{"formula": "Po₂Rb₃Se₂Ta", "sg": "Fmm2", "xc": "GGA-PBEsol", "volume [Å³/atom]": 40}